DFT results

AlNi (space group Pm3̄m), step (edge ∥ [011]) on the (100) surface (Al termination), unreconstructed, one layer high, from the vicinal (6 -1 1) surface with terraces 12.2 Å wide, second lowest-energy edge termination in PBEsol at midway chemical potentials, whose least coordinated atom is Al with 6 neighbours, stoichiometric, for the Al atom with 10 neighbours within 2.98 Å | DFT (PBEsol) | atomic shift from the bulk-truncated position perpendicular to the vicinal plane (positive toward the vacuum): 0.13 Å | average bond length change relative to bulk: 0.9 %
4H-SiC, complex formed by a Si antisite on the C site and a H interstitial defect (Si(C)–Hᵢ), 4H, q = -1, C site (4 × Si at 1.89 Å) | r2SCAN meta-GGA (remark: such values missed their lab check) | carbon 1s initial-state chemical shift in binding energy, referenced to the perfect lattice and averaged over the 2 atoms in the lower-valued of 2 distinct sets lying 2.0 Å from the centre of the defect: -0.82 eV | initial-state C 1s core-level binding energy shift relative to the pristine crystal for an atom 2.0 Å from the defect center (higher value of 2 inequivalent site types at that distance): -0.58 eV | initial-state C 1s ΔBE referenced to the defect-free host (1 atom, distance to defect center 3.6 Å, algebraic minimum over 2 nonequivalent sites at that distance): -0.60 eV | carbon 1s initial-state chemical shift in binding energy, referenced to the perfect lattice and averaged over the 2 atoms in the higher-valued of 2 distinct sets lying 3.6 Å from the centre of the defect: -0.38 eV